Crystal & Symmetry & System & Functional & Remark & E_vac − EF [eV] \\
\hline
CoNi3Cu2 (110) & P4mm, #99 & 7.0 Å slab & HSE06 & doubtful: the cells may be in different spin or electronic states, so their differences needn't come from the stated change & 4.18 \\
YZn2Ga2 & P4/nmm & (100) surface, 6.1 Å film & PBEsol & doubtful: the cells may differ in a second way, such as a distortion that only some of them made, so their differences needn't come from the stated change & 3.91 \\
SrCaAuAg (110) & F-43m, #216 & 7.9 Å slab & HISS & - & 2.68 \\
BaSrMgIn & F-43m & (110) surface, 5.8 Å film & EV93 & - & 2.29 \\
PtCu2 & P-3m1 & (11-20) surface, 8.0 Å film & r2SCAN & - & 4.73 \\
Mg8Ag2In & Imm2 & (010) surface, 21.3 Å film & HISS & doubtful & 3.77 \\
NbMoSe4 & - & neutral Se monovacancy (V_Se) (next to 2 Mo and 1 Nb) in a sheet, 36-atom supercell & rMS-RPBEl & - & 5.22 \\
Mn3IrSi & P213 & (110) surface, 8.8 Å film & GAM & doubtful & 4.49 \\
Ni4Zn (110) & I4/m, #87 & 11.8 Å slab & HSE06 & doubtful & 4.14 \\
Pt2Ni3B2 (110) & C2/m, #12 & 8.4 Å slab & PBEsol & - & 5.41 \\
VMo11 (001) & Immm, #71 & 19.8 Å slab & HSEsol & - & 4.70 \\
YNiCuSi2 (100) & I-4m2, #119 & 5.9 Å slab & r²SCAN+rVV10 & - & 4.35 \\
ThNiAl (10-10) & P-62m, #189 & 18.0 Å slab & HISS+SOC & - & 3.04 \\
Ta2MoS5Se & Cm, #8 & ultrathin sheet, 1 layer thick & HSE06+D3(BJ) & doubtful & 6.05 \\
FeCoNi2 & P-3m1 & (11-20) surface, 4.9 Å film & r2SCAN & - & 4.37 \\
Ti2GaN (11-20) & R3m, #160 & 8.9 Å slab & HSE06 & - & 3.17 \\
SrNi4Sn2 & I4/mcm & (101) surface, 8.2 Å film & HSE06 & - & 3.63 \\
Sn3BiTe4 & R-3m & (10-10) surface, 6.6 Å film & HSE06 & - & 4.03 \\
Sc2MnRh3 & Cmmm & (010) surface, 19.7 Å film & HSEsol & - & 3.98 \\
Co5Ag3 (100) & Imm2, #44 & 5.3 Å slab & r2SCAN & - & 4.18 \\
RhCoCuAl3 (010) & Amm2, #38 & 10.4 Å slab & HSE06 & - & 4.84 \\
FeCoAl2 & - & (110) slab, thickness ≈ 8 Å, Pt substituted for the outermost Co & PBEsol & - & 4.91 \\
USbTe (100) & P4/nmm, #129 & 8.5 Å slab & r2SCAN & - & 4.27 \\
La3Pt3Ni (100) & Imm2, #44 & 4.0 Å slab & HSE06 & - & 2.85 \\
MgZr3 & Pmmn & (100) surface, 10.3 Å film & r2SCAN & - & 4.08 \\
Sr2PdIn2 & - & (001) slab, film thickness ~11 Å, plane indexed on the ordered lattice, Al replacing the outermost In atoms & r2SCAN & - & 2.88 \\
Pt2Pd2Sn & - & (100) slab, ~9 Å thick ({100} of the parent tetragonal lattice), outermost Pd replaced by Co & HSE06 & doubtful & 4.36 \\
Nb2WMo8 (110) & C2/m, #12 & 9.3 Å slab & EV93 & - & 3.19 \\
V11Co (001) & Immm, #71 & 6.1 Å slab & LDA & - & 5.18 \\
AgCuAl4 (11-20) & P3m1, #156 & 5.7 Å slab & HSE06 & doubtful: the cells may differ in a second way, such as a distortion that only some of them made, so their differences needn't come from the stated change & 4.30 \\
GdNi4As2 (100) & P42/mnm, #136 & 3.6 Å slab & PBEsol & - & 4.61 \\
AlNbC2 (10-10) & R-3m, #166 & 9.0 Å slab & HSE06 & - & 4.51 \\